GeS₂ in non-crystalline form, reaction S-S + H2O → S-OH + H-S of one molecule with one S-S bond, at one 2.06 Å bond picked for a low transition state, with the attacked S bonded to 1 S and 1 Ge, and the leaving S to 1 S and 1 Ge at an angle of 100° to the bond, with the molecule beside it, before it reacts / r2SCAN+rVV10 (remark: a learned potential made the glass) / r(S_attacked···S_leaving) 2.05 Å / S···O separation of the attacked centre and the guest molecule's O 5.17 Å / r(O_mol···H_transferred) 0.97 Å / distance between the leaving-group sulfur and the transferring hydrogen 6.59 Å